DFT results

| formula | space group | case | functional | remark | result |
|---|---|---|---|---|---|
| TaNiCu<sub>2</sub> | Pmmn | - | LDA | doubtful: it includes the strain energy of another functional's geometry | formation energy from the elements -0.06 eV/atom |
| Ti<sub>3</sub>Ru<sub>4</sub>Sb | R-3m | - | BEEF-vdW | - | calculated electronic band gap 0.00 eV |
| Co<sub>2</sub>NiGa | P4/mmm | - | MACE-MPA-0 (machine-learned potential) | without LO-TO splitting | maximum zone-center phonon frequency (no LO-TO splitting) 233 1/cm |
| Ga<sub>5</sub>Sb<sub>2</sub>AsTe<sub>3</sub> | Pmm2 | - | GGA-PBEsol | - | bulk modulus 38 GPa |
| Heusler Ni<sub>2</sub>CuSn | - | ε = +3% along [110], all other strain components zero | optB88-vdW | - | DOS near E<sub>F</sub> (about ±0.2 eV) 0.598 states/eV per atom; average band velocity magnitude at E<sub>F</sub> 5.702 10⁵ m/s; strain energy E<sub>s</sub> 8.982 meV atom⁻¹; uniaxial stress (+ tensile, − compressive) 6.366 GPa |
| KGaGeO<sub>4</sub> | I-4 | I-4 site ordering, fraction of unlike pairs = 33% | vdW-DF2 | doubtful: it includes the strain energy of another functional's geometry | ΔE relative to the I-4 ordered structure (100% unlike pairs) 60.69 meV atom⁻¹ |
| La2Rh2PdSi3 | Amm2 | - | GGA-PBEsol | - | DOS near E<sub>F</sub> (about ±0.2 eV) 0.473 states/eV per atom |
| CaCu<sub>4</sub>Sb<sub>12</sub> | Im-3 | - | PET-OMat-S (machine-learned potential) | without LO-TO splitting | maximum zone-center phonon frequency (no LO-TO splitting) 165 1/cm |
| ZrCo2Sb2 | P-3m1 | at 6 GPa | GGA-PBEsol | - | V/N 17.1 Å³/atom |
| Mg5Sn2 | C2/m | - | GGA-PBEsol | - | average distance from the Mg site to its 12 nearest neighbors 3.167 Å |
| YGeTaO6 | P312 | - | HSE | - | calculated electronic band gap 5.05 eV |
| La<sub>2</sub>RhPdB<sub>2</sub>N<sub>2</sub> | P-4m2 | - | GGA-PBEsol | - | formation energy from the elements -1.14 eV/atom |